We ran r²SCAN+U+rVV10 on HgVSbCl6 [P312] and found that its formation enthalpy is -0.99 eV atom⁻¹.
When Zr3In [No. 223] is calculated with r2SCAN, the formation enthalpy is -0.28 eV atom⁻¹.